Crystal; Space group; System; Theory; Result
rock-salt ZnO; Fm-3m; Au substituting for Zn, 1 in 16; PBEsol; "total spin moment ms of the cell 0.968 μ_B; highest spin magnetic moment among all atomic sites 0.439 μ_B"
LaPd2Ga3; P6/mmm; neutral La vacancy, 36-atom cell; PBEsol; "average outward breathing displacement of the defect's nearest neighbours -0.035 Å; displacement d_max of the most displaced host atom 0.117 Å"